When Ru3Mo (space group P-6m2) (+1.5% axial strain in the [11-20] direction) is calculated with DFT (PBE), the cell length c is 8.710 Å, the density is 11.57 g cm⁻³, the mean nearest-neighbor separation is 2.676 Å, the shortest center-to-vertex distance in the Mo coordination polyhedron is 2.732 Å, the d_max from Mo to its first coordination shell is 2.784 Å and the ⟨ε_⊥⟩ is -0.422 %. When cubic perovskite AgTaO3 is calculated with PW91, the density of states within about 0.2 eV of the Fermi energy is 1.319 states/eV per atom. When La2GeBr2 (space group R-3m) is calculated with MACE-MPA-0+D3(BJ) (machine-learned potential), the G_Hill is 9.26 GPa, the Hill Young's modulus E_H is 24.12 GPa, the elastic stiffness coefficient c11 is 53.65 GPa, the elastic stiffness coefficient c12 is 20.88 GPa, the elastic stiffness coefficient c13 is 6.88 GPa and the elastic stiffness coefficient c33 is 25.20 GPa. When Ti6BSnSi (space group P-6) is calculated with DFT (r2SCAN), the theoretical E_gap is 0.00 eV. We ran PET-OMat-S (machine-learned potential) on NiPt2HfSi4 (space group Pm) and found that its formation energy is -0.51 eV atom⁻¹. When ordered Cd0.5Zn0.5S (space group R3m) is calculated with DFT (PBEsol) (remark: without LO-TO splitting), the ω_max(Γ) is 324 cm^-1. We ran DFT (r2SCAN) on spinel V2LiO4 (biaxial ε_∥ = -0.75%, (001) plane) and found that its net spin moment is 0.43 μB per atom. We ran DFT (PBEsol) on AgAuNi2 (space group C2/m) (spins antiparallel between neighbouring (100) planes) and found that its density of states within about 0.4 eV of the Fermi energy is 1.085 states/eV per atom, its largest atomic spin magnetic moment is 0.347 μ_B and its relative energy E_rel (FM-initialized state taken as zero) is -0.34 meV per Ni atom. Experiment gives unstrained SiC (alpha, wurtzite, P63mc) an electron mass of 0.6 m_e (300 K). We ran PBE+D3(BJ) on 8H-silicon carbide (space group P6_3mc) (biaxial ε_∥ = +0.75%, (0001) plane) and found that its electron band mass is 0.38 m_0. We ran DFT (PBE) on ordered GaP0.5As0.5 (space group R3m) (at the lattice parameters of In2PAs) (remark: doubtful) and found that its G_Hill is 28.77 GPa, its Hill Young's modulus E_H is 55.59 GPa, its elastic stiffness coefficient c11 is 56.54 GPa, its elastic stiffness coefficient c12 is -0.76 GPa, its elastic stiffness coefficient c13 is -3.65 GPa and its elastic stiffness coefficient c33 is 59.28 GPa. When ZnHgCdS3 (space group P3m1) is calculated with Stillinger-Weber (force field), the bulk modulus B_0 is 78 GPa. We ran r2SCAN+rVV10 on SnHfPb2O6 (space group P4/mmm) and found that its electron band mass is 0.30 m_0.